Formula & System & Method & Remark & Result \\
\hline
O-deficient site (V_O) with added N close to the a-ZrO$_2$/a-SiO$_2$ interface & 0.3 angstroms inside the ZrO$_2$ (amorphous) from interface 1 & r2SCAN & one site in one model; not checked against measurements & E$_b$(N) at constant q = +1 (vs. free N atom, E$_b$ > 0 means bound) 4.12 eV; E$_b$(N) at constant q = 0 (vs. free N atom, E$_b$ > 0 means bound) 5.05 eV; energy required to remove the N atom to a free atom, with the Fermi level at the CBM of amorphous ZrO$_2$ 8.07 eV \\
O-deficient site (V_O) with added N close to the a-Al$_2$O$_3$/a-InGaZnO$_4$ interface & 1.6 angstroms inside the InGaZnO$_4$ (amorphous) from interface 2 & HSE06 & one site in one model; includes a wider rearrangement of the stack; a lower structure may be missing; an unsure charge correction; not checked against measurements & energy gain on capture of a free N atom (positive if bound), Fermi level at the a-InGaZnO$_4$ valence band maximum 9.02 eV; binding energy of N relative to a free N atom (positive if bound), Fermi level at midgap of amorphous InGaZnO$_4$ 5.09 eV \\